Computed values

With DFT (r2SCAN), we obtain for the Ba₅AgZn₄ (1 1 0) surface (space group P4/mmm, #123) (film thickness 8.5 Å) a density of states within about 0.2 eV of the Fermi level of 0.963 states/eV per atom.
Calculations on the (0 0 1) surface plane of molybdenum disilicide (MoSi₂) (space group Pnma, #62) (film thickness 8.4 Å) with DFT (PBEsol) yield a density of states within about 0.2 eV of the Fermi level of 0.266 states/eV per atom.
Calculations on the ZrTa₅Ru₆ (0 0 1) surface (space group P2/m, #10) (film thickness 13.6 Å) with r2SCAN+SOC yield a density of states within about 0.2 eV of the Fermi level of 0.640 states/eV per atom.
Calculations on ZrTiNb₂N₄ (space group P3m1, #156) with r2SCAN+D3(BJ)-ATM yield a density of states within about 0.2 eV of the Fermi level of 0.330 states/eV per atom.